Calculated properties

| formula | symmetry | case | experiment | method | remark | result |
|---|---|---|---|---|---|---|
| BiCl3 | P6_3/m | - | - | time-dependent LDA | - | energy loss at the strongest EEL peak by time-dependent density functional theory 19.0 eV |
| KInS2 | C2/c | - | - | r2SCAN+rVV10 | - | volumetric mass density 3.26 g/cm³; atomisation energy per atom 3.59 eV per atom |
| Li2Mg2TeO6 | C2/m | - | - | r2SCAN | without LO-TO splitting | maximum zone-center phonon frequency (no LO-TO splitting) 675 cm-1 |
| Ti3B4 | Immm | - | - | r2SCAN | - | minimum over directions of the r2SCAN phonon-limited resistivity ρ at room temperature 8.38 μΩ-cm; resistivity anisotropy ρ_max/ρ_min (r2SCAN) 2.24; phonon contribution to the resistivity at 77 K (Ziman formula, r2SCAN meta-GGA) 0.44 μΩ-cm; temperature coefficient of resistivity (TCR) due to electron-phonon scattering at room temperature 0.505 % per K; r2SCAN Drude scattering time τ at room temperature 22.8 fs; r2SCAN plasma frequency 4.07 eV |
| SrLaSi3 | Cmcm | - | - | r2SCAN | - | largest atom-resolved magnetic moment 0.07 Bohr magnetons; absolute value of the spin polarization at EF 21 % |
| ordered Sn0.5Ge0.5Se | Pmc2_1 | - | - | r2SCAN | - | ε_elec from r2SCAN 14.24 |
| CdTaS2 | P6_3/mmc | - | - | PBEsol | - | volumetric mass density 7.51 g/cm³; electronic DOS g(EF) 0.48 per eV per atom |
| Mg2ScTaN4 | I-4m2 | - | - | r2SCAN | - | net spin moment 0.00 μB/atom |
| K2PtP | Cmcm | - | - | r2SCAN+rVV10 | - | largest atom-resolved magnetic moment 0.14 Bohr magnetons; spontaneous magnetization 0.06 T; absolute value of the spin polarization at EF 36 %; E(lowest non-FM order) − E(FM) 27 meV per magnetic atom |
| C2H2I2 | P2_1/c | - | - | r2SCAN+rVV10 | - | volumetric mass density 3.73 g/cm³; energy relative to competing phases 346 meV/atom; atomisation energy per atom 3.59 eV per atom |
| Pb2BiOF5 | Imm2 | - | - | PBEsol | - | volume per atom 16.6 Å³/atom |
| rock-salt SnTe | Fm-3m | - | density 6.472 g/cm³ (cubic, single crystal, 80 K), cohesive energy 568 kJ/mol (heats of formation) | r2SCAN+rVV10 | - | volumetric mass density 6.45 g/cm³; energy relative to competing phases -39 meV/atom; atomisation energy per atom 3.27 eV per atom; electronic DOS g(EF) 0.00 per eV per atom |
| Rb3CuAg2P2 | C2/m | - | - | r2SCAN | - | E_f -0.40 eV per atom |
| UO2(SO4) | P31 | - | - | r2SCAN | - | calculated energy band gap 2.70 eV |
| BaSb2F12 | P-1 | - | - | HSE06+D3 | - | calculated Eg^dir 7.57 eV; volumetric mass density 4.63 g/cm³; energy relative to competing phases -50 meV/atom |
| InSiTe3 | R-3 | - | - | r2SCAN+rVV10 | - | DOS effective mass of electrons mde 1.38 m_e; lightest principal electron mass 0.32 m_e; m*e along the heaviest axis 0.79 m_e; interband spacing to the next-higher band at the electron band edge 0.62 eV; hole density-of-states effective mass 5.36 m_e; smallest principal effective mass of holes 0.51 m_e |
| RhPdH2 | R-3m | - | - | r2SCAN | - | largest atom-resolved magnetic moment 0.26 Bohr magnetons; spontaneous magnetization 0.15 T; absolute value of the spin polarization at EF 38 %; E(lowest non-FM order) − E(FM) 4 meV per magnetic atom |
| SrPtRh2O6 | C2/m | temperature: 300 | - | Boltzmann equation in r2SCAN | - | lattice thermal conductivity (κxx + κyy + κzz)/3 at room temperature (r2SCAN, BTE) 18.46 W/(m K) |
| SbCl3 | R3c | - | - | PBE+D3 | - | volume per atom 30.4 Å³/atom |
| beta-Bi2O3 | - | - | band gap 2.58 eV (β, tetragonal) | HSE06 | - | calculated energy band gap 2.68 eV |
| AuGeP | R3m | - | - | optB86b-vdW | - | E_f -0.07 eV per atom |
| KZn(BH4)Cl2 | P2_1/m | - | - | r2SCAN+rVV10 | - | volumetric mass density 2.16 g/cm³; energy relative to competing phases 24 meV/atom; atomisation energy per atom 3.11 eV per atom |
| Ca3YTe4 | Pm-3m | wavelength: 633, thickness: 10 | - | r2SCAN | - | minimum plasma energy over polarizations 3.27 eV; width of the transparency window above the lowest plasmon 1.72 eV; R at 633 nm 11 %; localized surface plasmon resonance quality factor −ε1/ε2 at 633 nm 0.00; L* 46; red–green coordinate a* -2 |
| MnVO3-I | - | - | - | r2SCAN+U | - | spontaneous magnetization 0.00 T |